Computed values

AlGaNP [No. 156], in the GaAlNAs lattice by GGA-PBE -> calculated band gap 0.00 eV
NbTaTl2S5O [No. 47] by GGA-PBEsol -> calculated band gap 0.00 eV
Sn2TiZrS8, isolated sheet, in-plane strain: +0.75%, biaxial by r²SCAN -> calculated band gap 1.15 eV
InBiSe3, isolated sheet, in-plane strain: +3%, biaxial by HSE -> calculated band gap 1.59 eV
TaMo3S6Se2 [Imm2], +2% uniaxial strain along [100], other dimensions held by AM05 -> calculated band gap 0.00 eV
Ca2MgH4Sb2O10 [P-1] by r²SCAN -> calculated band gap 3.33 eV
Al5GaIn2N8 [No. 156] by HSE06@PBE -> calculated band gap 2.01 eV
Mo3TiS8 [No. 187] by r²SCAN+D3(BJ) -> calculated band gap 0.00 eV
Sn4GeS3Te2 [No. 8] by GGA-PBEsol (remark: doubtful: the gap is so narrow that the bands may be crossed or inverted) -> calculated band gap 0.11 eV
MgFBr [No. 194] by r²SCAN -> calculated band gap 4.65 eV
ScGe2SbSe5 [P3m1] by GW (G₀W₀@PBE) -> calculated band gap 0.89 eV
C54 TiGe2 [Fddd] by optB86b-vdW -> calculated band gap 0.00 eV; vs experiment: band gap = 0 eV (metallic, no gap)
Bi2SeTe2, sheet by r²SCAN -> calculated band gap 1.14 eV
LuLaIr6B4 [P6/mmm], +3% uniaxial strain along [0001], other dimensions held by GGA-PBE -> calculated band gap 0.00 eV
MoTe2, isolated sheet by HSE06@PBE -> calculated band gap 1.67 eV
rutile GeO2, +2.4% (001) biaxial strain, out-of-plane dimension fixed by GW (G₀W₀@PBE) -> calculated band gap 3.01 eV; vs experiment: unstrained GeO2 (rutile, P42/mnm): band gap = 4.6 eV